Computed values

alpha-cristobalite SiO$_2$ (101) surface, single silanol coverage 4.9 /nm², reaction OH* + MeSO3H → O3SMe* + H2O (surface group's replacement), surface cell area 1.63 nm² / transition-state theory on rev-vdW-DF2//r2SCAN+rVV10 (remark: not checked against measurements) / log10 of the gas-surface reaction rate in s⁻¹ per free site at a reactant gas pressure of 1 Torr and 100 °C -1.7 / log10 of the gas-surface reaction rate in s⁻¹ per free site at a reactant gas pressure of 1 Torr and 200 °C -1.3 / log10 of the gas-surface reaction rate in s⁻¹ per free site at a reactant gas pressure of 1 Torr and 300 °C -1.1 / log10 of the gas-surface reaction rate in s⁻¹ per free site at a reactant gas pressure of 1 Torr and 400 °C -0.9 / lg(k/s⁻¹), adsorbed state → TS, at 100 °C -1.3 / lg(k/s⁻¹), adsorbed state → TS, at 200 °C 1.5
unpassivated Si(100) surface, p(2×2) reconstruction with buckled dimers, etch step CH3F(g) → CH3 (on 1 Si) + F (on 1 Si) (CH3F breaking its C-F bond), surface unit cell of 1.18 nm² / transition-state theory on HSE06-D3(BJ)//r2SCAN+rVV10 (remark: not checked against measurements) / log10 of the rate of passing over the activation barrier in s⁻¹ per available site, gas reactant at 1 Torr, 25 °C 3.9 / log10 of the rate of passing over the activation barrier in s⁻¹ per available site, gas reactant at 1 Torr, 250 °C 3.0 / log10 of the rate of passing over the activation barrier in s⁻¹ per available site, gas reactant at 1 Torr, 600 °C 2.8 / log10 of the rate coefficient in s⁻¹ for crossing the activation barrier from the adsorbed state, 25 °C 8.8 / log10 of the rate coefficient in s⁻¹ for crossing the activation barrier from the adsorbed state, 250 °C 10.4 / log10 of the rate coefficient in s⁻¹ for crossing the activation barrier from the adsorbed state, 600 °C 11.3